DFT results

CF4 adsorbed on amorphous SiO2 functionalized with Si-CH3 groups at 4.1 per nm², associative (non-dissociative) adsorption at 0.69 nm⁻² by r2SCAN+rVV10 (remark: one small patch, and a learned potential made the glass) -> deformation energy of the surface 0.01 eV, deformation energy of the adsorbate 0.00 eV, interaction energy of the deformed adsorbate and surface -0.34 eV, nonlocal dispersion term of the adsorption energy -0.24 eV, zero-point energy change on adsorption 0.01 eV, highest harmonic wavenumber of the adsorbate 1246 cm-1